Simulation summary

formula & space group & case & functional & remark & result \\
\hline
alpha-quartz SiO2 & P3221 & gold interstitial, charge +2, spin 1/2, about C2 symmetry, nucleus: O with 2 Si at 1.64 to 1.66 Å, 2.47 Å from the atom with the most spin, mean of 2 alike & hybrid DFT (HSE06) & - & isotropic ¹⁷O hyperfine coupling a -30.1 MHz; axial ¹⁷O hyperfine coupling b (A∥ = a + 2b) -13.3 MHz; net spin on the atom (in its Voronoi cell) 0.074 electrons; net s spin on the atom (in its PAW sphere) 0.004 electrons; net p spin on the atom (in its PAW sphere) 0.065 electrons \\
monoclinic HfO2 & P21/c & substitutional tantalum impurity at the hafnium site, charge -1, spin 1, about C1 symmetry, nucleus: O with 3 Hf at 2.12 to 2.24 Å and 1 Ta at 2.21 Å, 2.21 Å from the atom with the most spin & r2SCAN on HSE06 geometries & in a test radical the isotropic part was over 25% off the all-electron value & isotropic ¹⁷O hyperfine coupling a -2.29 MHz; axial ¹⁷O hyperfine coupling b (A∥ = a + 2b) -2.55 MHz \\
corundum (Al2O3) & - & substitutional chlorine impurity at the oxygen site complexed with the aluminum vacancy, charge +1, spin 1/2, about C1 symmetry, nucleus: O with 3 Al at 1.88 to 1.92 Å, with the most spin & DD-PBE0 on HSE06 geometries & the ground state is unsure & isotropic ¹⁷O hyperfine coupling a -80.7 MHz; axial ¹⁷O hyperfine coupling b (A∥ = a + 2b) -115 MHz; quadrupole coupling eQVzz/h of ¹⁷O -11.8 MHz; net spin on the atom (in its Voronoi cell) 0.706 electrons \\